MgRhSb [F-43m] / r2SCAN / reflectance (450 nm): 57 % / reflectance (550 nm): 48 % / reflectance (633 nm): 44 % / reflectance (650 nm): 46 %
Y2Pd4In3 [Cmce] / r2SCAN / reflectance (450 nm): 45 % / reflectance (550 nm): 52 % / reflectance (633 nm): 59 % / reflectance (650 nm): 60 %
CmNi2Pt3 [P6/mmm] / r2SCAN / reflectance (450 nm): 58 % / reflectance (550 nm): 61 % / reflectance (633 nm): 63 % / reflectance (650 nm): 65 %
Mg2Rh4AlGe [P4/mmm] / r2SCAN / reflectance (450 nm): 49 % / reflectance (550 nm): 50 % / reflectance (633 nm): 52 % / reflectance (650 nm): 53 %
BaRh2SnGe [I4mm] / r2SCAN / reflectance (450 nm): 46 % / reflectance (550 nm): 45 % / reflectance (633 nm): 48 % / reflectance (650 nm): 50 %
Rh2FeGa [P4/mmm] / r2SCAN / reflectance (450 nm): 58 % / reflectance (550 nm): 57 % / reflectance (633 nm): 58 % / reflectance (650 nm): 59 %
NbW4Mo [C2/m] / r2SCAN / reflectance (450 nm): 53 % / reflectance (550 nm): 56 % / reflectance (633 nm): 58 % / reflectance (650 nm): 59 %
YMg4Au5 [P4/mmm] / r2SCAN / reflectance (450 nm): 76 % / reflectance (550 nm): 77 % / reflectance (633 nm): 74 % / reflectance (650 nm): 74 %